Computed values

At the PBEsol level, F interstitial at the 1/3⟨11-20⟩{1-100} edge dislocation in hexagonal Ti (P63/mmc) (Burgers vector 1/3⟨11-20⟩, line along [0001], glide plane (1-100), one defect per 9.2 Å of line) shows a distance from F to its nearest atom (in the bulk) of 2.14 Å and a Löwdin charge of F (in the bulk) of -0.38 e.
At the PBEsol level, fluorine interstitial at a screw dislocation with Burgers vector b = 1/2⟨111⟩ in cubic W (Im-3m) (Burgers vector 1/2⟨111⟩, line along ⟨111⟩, one defect per 8.2 Å of line) shows a distance from F to its nearest atom (in the bulk) of 2 Å and a Löwdin charge of F (in the bulk) of -0.26 e.